Computed values

## CaPdF4 (#140)
Boltzmann equation in r2SCAN results
BTE-calculated mean phonon thermal conductivity κph at 300 K using the r²SCAN functional: 6.10 W m-1 K-1

## BeAs (#11), temperature: 300
Boltzmann equation in r2SCAN results
BTE-calculated mean phonon thermal conductivity κph at 300 K using the r²SCAN functional: 21.67 W m-1 K-1

## LiSi2As3 (#36), temperature: 300, grain: 50
Boltzmann equation in r2SCAN results
BTE-calculated mean phonon thermal conductivity κph at 300 K using the r²SCAN functional: 15.16 W m-1 K-1
minimum over directions of the lattice thermal conductivity κl at 300 K from r2SCAN Boltzmann transport: 14.66 W m-1 K-1
κL anisotropy (max/min) at 300 K from the r²SCAN phonon BTE: 1.10
mean phonon Γ/ω at 300 K (r2SCAN BTE): 0.5 %
ratio of coherence conductivity κc to total lattice thermal conductivity κL at 300 K (BTE with the r2SCAN functional): 1 %
phonon thermal conductivity for 50 nm grains at 300 K calculated with r2SCAN: 5.6 W m-1 K-1

## SrAl2As2 (#194), temperature: 300, grain: 50
Boltzmann equation in r2SCAN+rVV10 results
BTE-calculated mean phonon thermal conductivity κph at 300 K using the r²SCAN functional: 10.91 W m-1 K-1
minimum over directions of the lattice thermal conductivity κl at 300 K from r2SCAN Boltzmann transport: 7.89 W m-1 K-1
κL anisotropy (max/min) at 300 K from the r²SCAN phonon BTE: 1.57
mean phonon Γ/ω at 300 K (r2SCAN BTE): 0.7 %
ratio of coherence conductivity κc to total lattice thermal conductivity κL at 300 K (BTE with the r2SCAN functional): 1 %
κL (r2SCAN+vdW, 300 K, grain size 50 nm): 5.3 W m-1 K-1